orthorhombic HfTi2N4 (space group #63), isolated Sr impurity | DFT-r2SCAN | heat of solution of Sr on Hf's site: 1.29 eV | heat of solution of Sr on Hf's site at saturation: 3.86 eV | change of volume by one atom of Sr on Hf's site: 8.9 Å³